r2SCAN gives Co5Al in Cmmm, #65 a net moment of 1.49 μB/atom. r2SCAN+rVV10 predicts that Ni4Bi2S in P4/mmm, #123 has an energy of formation of -0.03 eV/atom.